V6Cu3Ag in Amm2, orthorhombic was studied in SOGGA (remark: doubtful: it includes the strain energy of another functional's geometry), where its enthalpy of mixing ΔH_mix from the I4/mmm end members V3Cu2 and V3Ag2 equals 24.03 meV atom⁻¹.